Simulation summary

TiNb₃O₆ in P6₃22, No. 182
functional: r2SCAN+U with independent particles and r2SCAN+U's gap
difference in optical absorption threshold between polarizations: 0.41 eV
ε_∞ (IPA): 11.05
optical absorption coefficient α at 589 nm: 19.62 per μm
theoretical maximum solar cell efficiency for a film 30 nm thick: 7.9 %